DFT results

Q: What does PBEsol give for monoclinic Ru2GaBi (P21)?
A: The energy of formation is 0.14 eV/atom.

Task: estimate the PBE result for Si_P in wurtzite BP (site fraction 1/18).
Answer: lattice constant a 3.201 Å, lattice constant c 5.322 Å, mean distance from the doped site to its 4 nearest neighbours 2.023 Å and change in volume per atom 0.324 %

Q: What does PBEsol give for a (010)-oriented surface of monoclinic InGaAl2Sb4 (Cm) (slab thickness = 8.8 Å)?
A: The electron affinity is 4.09 eV.

Task: estimate the MACE-MPA-0 (machine-learned potential) result for a (11-20)-oriented surface of cadmoselite (CdSe) (slab thickness = 6.4 Å).
Answer: surface energy 0.27 J/m2

Q: What does PBE give for a (110)-oriented surface of cubic CsLiCrO4 (F-43m) (slab thickness = 5.8 Å) (remark: doubtful)?
A: The surface energy is 0.20 J/m2.

Task: estimate the r2SCAN result for Ga_i^0 in tetragonal In2GaAlN4 (I-4) (supercell size: 32 atoms, reference: pure elements) (remark: doubtful: it includes the strain energy of another functional's geometry).
Answer: defect formation energy 6.34 eV

Q: What does MACE-MPA-0 (machine-learned potential) give for Y3C2I (P-3m1)?
A: The elastic constant C44 is 27.69 GPa, the Poisson's ratio (Hill average) is 0.273, the longitudinal speed of sound in a polycrystal is 4.994 km/s, the transverse speed of sound in a polycrystal is 2.791 km/s and the elastic Debye temperature is 332.9 K.

Task: estimate the PBEsol result for normal spinel MgIn2O4.
Answer: volume 12.8 Å³/atom